Simulation summary

Compound; Symmetry; System; Functional; Remark; Result
As₂HfNi₂; P3̄m1; (112̄0) facet, 5.9 Å film; HISS; doubtful: it includes the strain energy of another functional's geometry; surface energy 1.36 J/m²
Nb₂Ru₃Ti; P3̄m1; (101̄0) facet, 11.4 Å film; SevenNet-0 (machine-learned potential); -; surface energy 1.71 J/m²
Sn3P4; R-3m; -; AM05; -; density of states within about 0.2 eV of the Fermi level 0.244 states/eV per atom
PtPd2Au; C2/m; (11-20) surface, 5.6 Å film; HSE06; doubtful: it includes the strain energy of another functional's geometry; surface energy 1.56 J/m²
Ge₃Nb₄W; C2/c; neutral vacancy on the W sublattice (VW), 32-atom cell; HSE06; doubtful: the average over energy may be far from the value at the Fermi level itself, and can even change the other way; density of states within about 0.4 eV of the Fermi level 0.461 states/eV per atom
MgLa2InN; P4/mmm; neutral In interstitial, 30-atom cell, from the pure elements; vdW-DF3-opt2; doubtful: it includes the strain energy of another functional's geometry; formation energy 2.06 eV
NiZnAs; P4/nmm; (001) surface, 5.5 Å film; PBEsol; -; density of states within about 0.2 eV of the Fermi level 0.782 states/eV per atom
As₂OS₂; P1; two-dimensional (2D) nanosheet, 1 layer; LDA; -; ionization potential 5.53 eV
AuIrLa₃; Cmcm; -; r2SCAN+SOC; -; density of states within about 0.4 eV of the Fermi level 0.882 states/eV per atom
O₂Zr; P4₂/nmc; Au atom occupying a Zr lattice site (AuZr), 1 in 16; HSE03; -; "theoretical gap between filled and empty levels 1.679 eV; net spin moment of the cell 1 μB; largest spin moment on one atom 0.368 μB"
Al₄As₆BIn; P3m1; Ti atom occupying an In lattice site (TiIn), 1 in 4; TM; doubtful: the moment doesn't fit the electron count, so bands are partly filled on this k-mesh; "net spin moment of the cell 0.790 μB; largest spin moment on one atom 0.566 μB"
LiSe₂V; R3m; (112̄0) facet, 13.4 Å film; HSE06; -; "mean distance to the nearest neighbour 2.444 Å; distance between the film's outermost nuclei 13.10 Å; shortest distance between two atoms 2.298 Å"
BeP₂Sr₂; Cmc2₁; neutral Li interstitial (Liᵢ), 30-atom cell; HSE06; -; "theoretical widest gap near the Fermi level 0.233 eV; theoretical gap between filled and empty levels 0.000 eV"
C14 Laves phase Cd₂Yb; -; -; r²SCAN; doubtful; formation energy -0.36 eV per atom
Cu₂Sn₃; -; thin film exposing the (0001) face, about 13 Å thick, with Al for the outermost Sn; r²SCAN; -; work function 4.18 eV
ordered Hf₀.₅Zr₀.₅Sb₀.₅As₀.₅; P6₃mc; neutral Sb-on-As antisite (SbAs), 32-atom cell, from the pure elements; PBEsol; -; formation energy 1.55 eV
BiSb₂Te₃; P3̄m1; -; HSE06+D3(BJ); -; theoretical gap between filled and empty levels 0.026 eV
C₄TaTi₃; Cmmm; -; HSE06; -; density of states within about 0.4 eV of the Fermi level 0.178 states/eV per atom
AlCu₃Ni₄; I4/mmm; (1 0 0) facet, 3.6 Å film; HSE06; -; work function 4.82 eV
F₂O₃Sr₄; C2/m; -; PBEsol; -; mean electron effective mass 0.47 electron masses
Co₂NiPd₂; R3m; (112̄0) facet, 7.8 Å film; r²SCAN; -; work function 4.49 eV
Au₂CaSr₂; P4/mbm; Cd atom occupying a Ca lattice site (CdCa), 1 in 6; r²SCAN; -; density of states within about 0.4 eV of the Fermi level 0.575 states/eV per atom
BaO₆PtTe; P312; (112̄0) facet, 10.5 Å film; LDA; doubtful: the cells may differ in a second way, such as a distortion that only some of them made, so their differences needn't come from the stated change; ionization potential 5.73 eV
Ag₈In₅Ni; Pm; -; BEEF-vdW; -; density of states within about 0.4 eV of the Fermi level 0.349 states/eV per atom